Computed values

formula  case  theory  remark  core-level C 1s binding-energy shift (relative to C bonded to 3 F and C in gaseous Hhfac, a mean over 2 such atoms) [eV]  initial-state part of the C 1s shift (relative to C bonded to 3 F and C in gaseous Hhfac, a mean over 2 such atoms) [eV]  final-state (screening) part of the C 1s shift (relative to C bonded to 3 F and C in gaseous Hhfac, a mean over 2 such atoms) [eV]
(101) surface of α-cristobalite SiO2 with a single-silanol density of 4.9 nm⁻²  C atom (in a molecule with no bond to the surface; bonded to 3 F and C; one of 2 alike) of intact adsorbed hexafluoroacetylacetone (enol), coverage 0.61 per nm²  r2SCAN ΔSCF on r2SCAN+rVV10 geometries  not checked against measurements  -0.15  0.47  -0.62